HSEsol predicts that a (0 1 0)-oriented MnCoAlB2 surface [Amm2, no. 38] (7.2 Å thick film) (remark: doubtful: it includes the strain energy of another functional's geometry) has a specific surface energy of 1.9 J/m^2. DFT (LDA) predicts that a (0 0 1)-oriented CrGe2 surface [Pnma, no. 62] (8.2 Å thick film) has a net spin moment of 0.5 Bohr magnetons per atom.